r²SCAN with HSE06 band edges predicts that Ag on the Zn site (Ag_{Zn}) in kesterite ZnAg2SiSe4 has an E(-/0) - E_VBM of 0.34 eV and an E_CBM - E(-/0) of 1.63 eV. r²SCAN with HSE06 band edges gives a H interstitial (H_{i}) in magnesium cyanamide [P63/mmc] an E(-/+) - E_VBM of 2.50 eV and an E_CBM - E(-/+) of 2.47 eV. r²SCAN with HSE06 band edges predicts that Cs vacancy in Cs2Pd(N3)4 [P21/c] (remark: further charges may be stable) has an E(-/0) - E_VBM of 1.10 eV and an E_CBM - E(-/0) of 1.90 eV. r²SCAN with HSE06 band edges predicts that a Cu-site vacancy (V_{Cu}) in CdCu2SiSe2S2 [C2] has an E(-/0) - E_VBM of 0.10 eV and an E_CBM - E(-/0) of 1.77 eV. PBE0 predicts that the complex formed by a N atom occupying an O lattice site and an Y atom occupying a La lattice site (N_{O}–Y_{La}) in hexagonal lanthanum oxide (remark: the host may rearrange around N_O–Y_La(+3); the host may rearrange around N_O–Y_La(+2)) has an E(2+/3+) - E_VBM of 2.10 eV. DFT-HSE06 gives P on Se's site in Sr2Ge2Se5 [P21/c] (site 4e at 0.1 0.09 0.94) an E(-/+) - E_VBM of 1.08 eV and an E_CBM - E(-/+) of 1.07 eV. r²SCAN with HSE06 band edges predicts that an O atom occupying a F lattice site (O_{F}) in alpha-gallium fluoride has an E(0/+) - E_VBM of 1.98 eV, an E_CBM - E(0/+) of 5.77 eV, an E(-/0) - E_VBM of 4.74 eV and an E_CBM - E(-/0) of 3.01 eV. DFT-r2SCAN gives the complex formed by an Al atom occupying a Si lattice site and a B atom occupying a Si lattice site (Al_{Si}–B_{Si}) in alpha-quartz silica [P3221] (remark: the host may rearrange around Al_Si–B_Si(0)) an E(-/0) - E_VBM of 0.96 eV.